Task: estimate the r2SCAN+D3(BJ) result for Bi3SbSe2Te4 (space group Pm).
Answer: enthalpy of formation -0.3 eV atom⁻¹

Q: What does MS-B86bl give for Mg2Sc6O (space group Fm-3m) (at 3 GPa)?
A: The cell volume per atom is 21 Å^3/atom.

Q: What does HSE06 give for Sr₃MgO₄ (strontium magnesium oxide) (space group No. 221)?
A: The cell volume per atom is 16 Å^3/atom.

Q: What does PBEsol+DMFT give for FeRuPtAu5 (space group Pmm2)?
A: The calculated energy band gap is 0.0 eV.